First-principles data

With an independent-particle absorption spectrum (r²SCAN, shifted to HSE06's gap), we obtain for triclinic YZr5O12 [#1] a calculated blueshift of the optical absorption onset from the electronic band gap of 0.09 eV, a birefringence Δn at 589 nm of 0.397 and a refractive index at a wavelength of 589 nm of 2.35.